Calculated properties

[rev-vdW-DF2] α-MoO3 (Pnma), freestanding sheet, 2L: me* = 0.61 m0
[DFT-PBEsol] YScAl2N4 (P1) (remark: doubtful): me* = 0.37 m0
[PBE+D3(BJ)] 4H-CdI2, freestanding sheet, 1-layer-thick film: me* = 0.47 m0
[PW91] Zn6TeSO4 (Cm): me* = 0.12 m0
[DFT-PBEsol] AlIn2Ga9N12 (Cm): me* = 0.15 m0
[DFT-r2SCAN] ZrSSe (P3m1), freestanding sheet, 3L: me* = 0.49 m0
[DFT-PBEsol] Y3ScSi6N8O6 (Cm): me* = 0.98 m0
[DFT-PBE] SnPbSi2O8 (Pm): me* = 0.29 m0
[DFT-PBEsol] Ge2SSe (Pmc2_1), freestanding sheet, 2L: me* = 0.32 m0
[DFT-PBE] SrMgAlTaO6 (F-43m): me* = 0.37 m0
[GLLB-SC] Cd3SSeTe (Cm): me* = 0.11 m0
[AM05] half-Heusler HfPtGe: me* = 1.00 m0
[DFT-r2SCAN] ZrPtS4 (Imma): me* = 0.41 m0
[DFT-PBEsol] CdMnBr4, freestanding sheet: me* = 0.67 m0
[DFT-PBE] InGaAlN3 (P2_1): me* = 0.20 m0
[GLLB-SC] 4H-GaSe: me* = 0.14 m0 [expt.: GaSe (phase not stated): electron mass = 0.5 m_e (in the basal plane)]